crystal  symmetry  theory  mixing enthalpy with respect to C2/m Cs2Ga2As2O and C2/m Cs2Ga2Bi2O [meV atom⁻¹]
monoclinic Cs2Ga2BiAsO  Cm, no. 8  r2SCAN+rVV10  31.39